DFT results

* gas-phase ion-pair formation e⁻ + CoMe(CO)2 → CoMe(CO)⁻ + CO⁺ + e⁻: PBE0-D3(BJ)//ωB97X-D3(BJ) (remark: not checked against measurements) reaction threshold energy from thermochemistry at 0 K 13.86 eV
* reaction CrS(g) + e⁻ → Cr⁺(g) + S⁻(g) + e⁻: ωB97M-V//ωB97X-D3(BJ) (remark: not checked against measurements; spin-contaminated) reaction threshold energy from thermochemistry at 0 K 7.75 eV
* gas-phase dissociative ionization e⁻ + GaH2(NMe3) → GaH(NMe3) + H⁺ + 2 e⁻: r²SCAN-D4//ωB97X-D3(BJ) (remark: not checked against measurements) reaction threshold energy from thermochemistry at 0 K 15.76 eV
* gas-phase dissociative electron attachment e⁻ + SnMe3(Me-amd) → SnMe3⁻ + Me-amd, Me-amd: N,N'-dimethylacetamidinato: PBE0-D3(BJ)//ωB97X-D3(BJ) (remark: not checked against measurements) reaction threshold energy from thermochemistry at 0 K 1.52 eV